Si substituting for Ni at the (111) twin boundary in MnP-type NiSi, 0.88 solute atoms per nm² by DFT (r2SCAN) => shortest Si-Ni distance 2.27 Å, shortest Si-Si distance 2.50 Å, expansion normal to the boundary, relative to the clean one 0.05 Å